Simulation summary

When orthorhombic Li2PdH3 (Cmmm) is calculated with r2SCAN, the compression modulus is 77 GPa.
We ran r2SCAN on cubic Mg6P3N (Ia-3) and found that its compression modulus is 69 GPa.
We ran r2SCAN+U on monoclinic Cu2Zn3(AsO4)3 (C2/c) and found that its compression modulus is 128 GPa.
When monoclinic Cs2CuVO4 (C2/m) is calculated with r2SCAN+U, the compression modulus is 18 GPa.
When NaCaLaZn3O6 (P212121) is calculated with r2SCAN, the compression modulus is 76 GPa.
When tetragonal HgAl2GeSb4 (I-42m) is calculated with r2SCAN, the compression modulus is 52 GPa.
We ran LDA on Ba3P (C2/m) and found that its compression modulus is 12 GPa.
When hexagonal Li2PdSi (P63/mmc) is calculated with r2SCAN, the compression modulus is 53 GPa.